First-principles data

Within r²SCAN+rVV10, the reaction As-As + HF → As-F + H-As of one molecule with one As-As bond in As₂Se₃ in the amorphous state (at one 2.57 Å bond picked for a low transition state, with the attacked As bonded to 2 Se and 1 As, and the leaving As to 2 Se and 1 As at angles of 93° and 104° to the bond, at the transition state) (remark: a learned potential made the glass; other bonds change too; the highest of 2 saddles) is found to have a distance d between the As at the site of attack and the leaving As of 3.41 angstrom, a distance from the molecule-derived F to the attacked As site of 3.35 angstrom, a F(molecule)–H(transferred) distance of 0.97 angstrom and an internuclear distance r from the migrating H to the leaving-group As of 2.28 angstrom.